Calculated properties

VCo2Sn (Fm-3m), antimony-on-tin substitution, 1 out of 8 | MACE-MPA-0 (machine-learned potential) | substitution energy: 0.27 eV
SnGeO4 (Pc), Al substituting for Ge, 1 in 4 | SCAN (remark: doubtful: it includes the strain energy of another functional's geometry) | substitution energy: -1.23 eV
Ge2SiN4 (I-42d), Ga substituting for Ge, 1 in 8 | PBE (remark: doubtful: it includes the strain energy of another functional's geometry) | substitution energy: 0.72 eV
MoReS2Te2 (Imm2), antimony-on-rhenium substitution, 1 out of 4 | r2SCAN | substitution energy: 1.90 eV